Simulation summary

crystal	case	method	remark	C_Q(¹¹⁵In) [MHz]	asymmetry parameter of the nuclear quadrupole interaction
InGaZnO$_{4}$ in a low-density amorphous state at 4.75 g/cm³	In atom (bonded to 5 O; 2.79 Å from the defect) at interstitial H (charge -1; as H on metal; nearest metals In at 1.9 Å, In at 2.1 Å, In at 2.8 Å, In at 2.8 Å and Zn at 2.9 Å)	r²SCAN	such values missed their lab check, which had only other elements; a learned potential made the glass; the structure isn't a minimum in HSE06; usually not the lowest form at this charge; the sign means little, as η is near 1	-142	0.97